{"formula": "cyclo[C(CHCH3)CHCHCHCH] adsorbed on Rh(100)", "xc": "r2SCAN+rVV10//rev-vdW-DF2", "remark": "the same calculation in rev-vdW-DF2 missed its lab check", "surface binding energy of the adsorbate, Eb (negative if bound) [eV]": -4.57, "formation energy relative to CH4(g) and H2(g) [eV]": 4.77}
{"formula": "Ru(dmbd)(CO)3 adsorbed on Ru(10-15) precovered with 5.9 O per nm²", "case": "1.69 nm² cell, dmbd: 2,3-dimethylbutadiene", "xc": "RPBE//rev-vdW-DF2", "remark": "the same calculation in rev-vdW-DF2 missed its lab check on clean surfaces; the search may have missed a lower arrangement of the layer", "surface binding energy of the adsorbate, Eb (negative if bound) [eV]": -0.24}
{"formula": "CH3OH adsorbed on Mo(321) with a precoverage of 3.0 (CH3)3CN nm⁻²", "case": "1.67 nm² cell", "xc": "r2SCAN+rVV10//rev-vdW-DF2", "remark": "the same calculation in rev-vdW-DF2 missed its lab check on clean surfaces; the layer has a lower arrangement that the search missed; the search may have missed a lower arrangement of the layer", "surface binding energy of the adsorbate, Eb (negative if bound) [eV]": -1.05}
{"formula": "Ru(EtCp)2 adsorbed on Al/Ru-terminated RuAl(110)", "xc": "RPBE//rev-vdW-DF2", "remark": "the same calculation in rev-vdW-DF2 missed its lab check", "surface binding energy of the adsorbate, Eb (negative if bound) [eV]": 0.49, "formation energy (reference species: Ru(s), CH4(g), H2(g)) [eV]": 16.48}
{"formula": "ZnEt2 adsorbed on bare amorphous Al2O3", "case": "coverage 0.90 per nm², intact", "xc": "r2SCAN+rVV10", "remark": "not checked against measurements; one small patch, and a learned potential made the glass; at best metastable, as a reacted form is lower in r2SCAN+rVV10; a bond of the surface opens", "adsorption energy, negative when adsorption is favourable [eV]": -1.48}
{"formula": "SiCl4 adsorbed on Si-terminated CoSi2(111) precovered with 2.7 Me-amd per nm²", "case": "1.49 nm² cell, Me-amd: N,N'-dimethylacetamidinate", "xc": "optB88-vdW//rev-vdW-DF2", "remark": "the same calculation in rev-vdW-DF2 missed its lab check on clean surfaces; the layer has a lower arrangement that the search missed", "surface binding energy of the adsorbate, Eb (negative if bound) [eV]": -1.09}
{"formula": "adsorbed Si2Cl6 on the Si-terminated tetragonal-phase MoSi2(112) slab with a preadsorbed C6H6 coverage of 1.8 nm⁻²", "case": "1.65 nm² cell", "xc": "RPBE//rev-vdW-DF2", "remark": "the same calculation in rev-vdW-DF2 missed its lab check on clean surfaces", "surface binding energy of the adsorbate, Eb (negative if bound) [eV]": 0.44}
{"formula": "Ni(tmeda)Cl2 adsorbed on Ni/Si-terminated NiSi(111) precovered with 5.2 Cl per nm²", "case": "1.54 nm² cell, tmeda: tetramethylethylenediamine", "xc": "rev-vdW-DF2", "remark": "this method missed its lab check on clean surfaces; the layer rearranges into a higher form than its reference, and a lower one may exist; the search may have missed a lower arrangement of the layer", "surface binding energy of the adsorbate, Eb (negative if bound) [eV]": -1.20}